Calculated properties

CHCH2OH/Ir(111); rev-vdW-DF2; minimum bond length from adsorbed-species carbon to surface iridium 2.09 Å; minimum bond length from adsorbed-species oxygen to surface iridium 2.22 Å; maximum C-H bond length within the adsorbate 1.11 Å; r(C–C) within the adsorbate 1.50 Å; length of the C–O bond in the adsorbed state 1.46 Å; length of the O–H bond in the adsorbed state 0.98 Å